DFT results

We ran r²SCAN+rVV10 on the reaction O-H* + Hf(NMe2)4 → O-Hf(NMe2)3* + HNMe2 (Hf(NMe2)4 = tetrakis(dimethylamido)hafnium) at a full inhibitor layer of butylphosphonic acid (bound by BuPO3H2 + OH* → PC4H10O3* + H2O; 3.3 per nm²) on amorphous HfO2 with 6.7×10¹⁴ OH/cm² (simulation cell cross-section 1.19 nm²) (remark: not checked against measurements; one patch of a glass that a learned potential made) and found that its reaction energy (from the separated reactants to the adsorbed products) is 1.17 eV and its reaction energy (from the separated reactants to the separated products) is 0.01 eV.

When an O atom (bonded to 2 Ga and 1 Zn; 2.97 Å from the defect) at an O vacancy (charge +2; the missing O was bonded to 2 Ga and 1 Zn; nearest metals Zn at 2.8 Å, Ga at 3.0 Å, Ga at 3.1 Å, Ga at 3.1 Å and Zn at 3.1 Å) in amorphous InGaZnO4 of low density (5.24 g/cm³) is calculated with r²SCAN (remark: such values missed their lab check; a learned potential made the glass; includes a lasting rearrangement of the glass), the quadrupole coupling C_Q of ¹⁷O is 4.45 MHz and the field-gradient asymmetry η is 0.85.

We ran r²SCAN on Ge incorporated on the Si sublattice adjacent to H in an interstitial position in alpha-quartz silicon dioxide (space group P3221) (net charge +1 e) (remark: such values missed their lab check) and found that its initial-state O 1s binding-energy shift from the perfect crystal (one atom 0.9 Å from the defect's centre) is 3.63 eV, its initial-state O 1s binding-energy shift from the perfect crystal (one atom 1.9 Å from the defect's centre) is 1.56 eV, its initial-state O 1s binding-energy shift from the perfect crystal (one atom 2.4 Å from the defect's centre) is 1.52 eV, its initial-state O 1s binding-energy shift from the perfect crystal (one atom 2.6 Å from the defect's centre) is 1.55 eV, its initial-state O 1s binding-energy shift from the perfect crystal (one atom 2.9 Å from the defect's centre) is 1.33 eV and its initial-state O 1s binding-energy shift from the perfect crystal (one atom 3.2 Å from the defect's centre) is 1.20 eV.

When the reaction Ru(tmm)(CO)3 → Ru(tmm)(CO)2* + CO* (Ru(tmm)(CO)3 = tricarbonyl(trimethylenemethane)ruthenium) at a full inhibitor layer of trimethoxy(propyl)silane (bound by Si(nPr)(OMe)3 → SiC6H15O3* + ½ H2; 1.9 per nm²), less one molecule per cell, on bare (0001) face of ruthenium (simulation cell cross-section 1.57 nm²) is calculated with r²SCAN+rVV10 (remark: other bonds change too), the Bader charge of the reacting C atom at the transition state is 0.72 e.

When decomposition of adsorbed SiFCH3 to adsorbed CH3 and adsorbed SiF on Ni/Si-terminated NiSi(111) is calculated with rev-vdW-DF2, the C-Si distance in the transition state (breaking bond) is 2.03 Å, the magnitude of the transition state's imaginary frequency (rigid slab) is 109 cm-1, the net Bader charge on the adsorbate in the transition state is -0.11 e and the zero-point correction to the forward barrier is -0.03 eV.

When the etch step (*Si)2(*SiH)Si(OH) + H2O(g) + NH3(g) → (*Si)2Si(OH)2 + *SiH2 + NH3(g) (H2O breaking the Si-Si dimer bond, with NH3 as the proton's relay) on Si(100) 2×1 with both atoms of every dimer bearing one H (1.18 nm^2 surface supercell) is calculated with ωB97M-V//r²SCAN+rVV10 with a CCSD(T) cluster correction (remark: r2SCAN+rVV10 missed its lab check on barriers; a higher saddle may lie on the way; a lower path may exist; the saddle covers only part of the step), the activation barrier (from the adsorbed state) is 0.97 eV, the transition-state energy (relative to the separated reactants) is 0.13 eV and the reverse barrier (from the adsorbed products) is 1.82 eV.

When SiCl3F on the Si-terminated (111) surface of CoSi2 is calculated with RPBE//rev-vdW-DF2 (remark: the same calculation in rev-vdW-DF2 missed its lab check), the adsorption energy (negative if bound) is 0.22 eV and the formation energy (against HF(g), SiH4(g), HCl(g) and H2(g)) is -3.00 eV.

We ran HISS on a doubly H-occupied O vacancy in amorphous indium gallium zinc oxide (In:Ga:Zn = 1:4:1) (over 8 sampled electron-trap-capable sites, EC − EF = 0 eV) (remark: a learned potential made the glass; not checked against measurements) and found that its share of sites whose stable charge is 0 is 88 % and its share of sites whose stable charge is +2 is 12 %.